Computed values

Task: estimate the HSE06//r2SCAN+rVV10 result for GaN(0001), with three F for every four top Ga atoms, after adsorbing 1.9 HF per nm² (1.05 nm² cell) (remark: a rebuilt layer, which a real surface needn't reach; the polar slab has an unscreened field).
Answer: highest occupied level of the slab's upper half (relative to vacuum) -8.23 eV and lowest unoccupied level of the slab's upper half (relative to vacuum) -4.19 eV

Task: estimate the RPBE//rev-vdW-DF2 result for the reaction AlH3(N(CH3)3)* → AlH3* + N(CH3)3* on Al/Sc-terminated Al3Sc(111) precovered with 2.5 Me-amd per nm² (2.03 nm² cell, Me-amd: N,N'-dimethylacetamidinate) (remark: the layer rearranges into a higher form than its reference, and a lower one may exist; only an estimate, as no saddle converged; the clean surface's cell may differ in width).
Answer: energy of the transition state less that on the clean surface, both relative to the gas 0.54 eV